Formula, Case, Theory, Remark, Result
amorphous In2O3, "O atom (neighbours In at 2.15 Å (which has 5 O), In at 2.16 Å (6 O), In at 2.18 Å (6 O), In at 2.42 Å (5 O); 2.75 Å from the defect) at an O vacancy (charge 0; the missing O was bonded to 4 In; nearest metals In at 1.8 Å, In at 1.9 Å, In at 2.2 Å, In at 2.9 Å and In at 3.5 Å)", r2SCAN with half a core hole, such values missed their lab check; a learned potential made the glass; it may ionize in a larger cell, "ΔE_onset (O K-edge XAS, relative to the same atom without the defect) -0.51 eV; change in oxygen K-edge X-ray absorption centroid energy from that of the same atom without the defect -0.12 eV"
gas-phase reaction between WF6 and GeH3 yielding WF5 and GeH3F by abstraction, -, transition-state theory with Eckart tunneling on ωB97M-V//ωB97X-D3(BJ), not checked against measurements; strong spin-orbit coupling is left out, base-10 logarithm of the limiting high-pressure rate constant k∞ in cm³ molecule⁻¹ s⁻¹ at 100 °C -14.0; base-10 logarithm of the limiting high-pressure rate constant k∞ in cm³ molecule⁻¹ s⁻¹ at 200 °C -13.5; base-10 logarithm of the limiting high-pressure rate constant k∞ in cm³ molecule⁻¹ s⁻¹ at 300 °C -13.2; base-10 logarithm of the limiting high-pressure rate constant k∞ in cm³ molecule⁻¹ s⁻¹ at 400 °C -13.0
H-covered InN(0001)-2×2 with N adatoms, "reaction Zn(C2H5)2(g) + H* → ZnC2H5* + C2H6(g) (exchange with a surface group; the molecule's C atom bonds to the surface group's H atom, and the rest of the molecule stays on the surface) at a surface N adatom, 1.30 nm² cell", transition-state theory on rev-vdW-DF2//r2SCAN+rVV10, not checked against measurements; a barrierless path may exist; a higher saddle may lie on the way, "log10 of the number of barrier crossings per second per free site from the gas at 1 Torr, 400 °C -2.0; log10 of the number of barrier crossings per second per free site from the gas at 1 Torr, 550 °C -1.5; log10 of the number of barrier crossings per second per free site from the gas at 1 Torr, 700 °C -1.1; log10 k_int (k_int in s⁻¹, from an intermediate) at 400 °C 2.0; log10 k_int (k_int in s⁻¹, from an intermediate) at 550 °C 4.0; log10 k_int (k_int in s⁻¹, from an intermediate) at 700 °C 5.4"
(101) surface of α-cristobalite SiO2 with 4.9 Q³ silanols per nm², "reaction O-SiH2(NMe2)* + H2O → O-SiH2(OH)* + HNMe2 (co-reactant's ligand exchange; following O-H* + SiH2(NMe2)2 → O-SiH2(NMe2)* + HNMe2; the grafted Si is bonded to one O of the surface), periodic cell with a 1.63 nm² cross section", r2SCAN+rVV10, -, "TS bond length of the new Si-O bond 2.21 Å; TS bond length of the new H-O bond 1.24 Å; TS bond length of the new H-N bond 1.06 Å; transition-state O-H bond length, shorter of the two bonds broken 1.17 Å; transition-state O-H bond length, longer of the two bonds broken 1.61 Å; TS bond length of the scissile Si-N bond 1.87 Å"
otherwise H-covered Si(110), "band of the Si-H stretch of SiH bonded to three Si (2 modes per cell) beside the reacting site before the step AsH3(g) → AsH2* + H* (at two bonded surface atoms (bare Si and bare Si)), 1.3 nm² cell", PBEsol, -, harmonic freq. (intensity-weighted avg.) 2081 cm^-1
amorphous In-Zn oxide (In:Zn = 5:1), "O atom (bonded to 3 In and 1 Zn; 2.96 Å from the defect) at two interstitial H from a split H2 (charge 0; as one H on metal and a hydroxyl; the metals nearest to either H are In at 1.8 Å, Zn at 2.3 Å, Zn at 2.4 Å, In at 2.8 Å and In at 2.8 Å)", r2SCAN, not checked against measurements; a learned potential made the glass; with the core hole its sign may differ, "ΔEB(O 1s, initial state) with respect to the pristine-film O average 0.11 eV; initial-state chemical shift of the O 1s XPS binding energy from the same atom's defect-free value -0.26 eV"
amorphous indium gallium zinc oxide with an atomic ratio of In:Ga:Zn = 1:3:6, "Zn atom (bonded to 4 O at 1.90 to 2.05 Å), quenched sample no. 5, free of defects", r2SCAN, "such values missed their lab check; a learned potential made the glass; the sign means little, as η is near 1", ⁶⁷Zn C_Q 17.8 MHz; ηQ 0.95
amorphous indium gallium zinc oxide with an atomic ratio of In:Ga:Zn = 5:1:6, "In atom (bonded to 5 O; to 6 O without the defect; 2.56 Å from the defect) at an O vacancy (charge 0; the missing O was bonded to 3 In; nearest metals In at 1.5 Å, In at 2.2 Å, In at 2.6 Å, In at 3.5 Å and Zn at 3.5 Å)", r2SCAN, "such values missed their lab check, which had only other elements; a learned potential made the glass; includes a lasting rearrangement of the glass; the sign means little, as η is near 1", ¹¹⁵In quadrupolar coupling constant C_Q 280 MHz; ηQ 0.94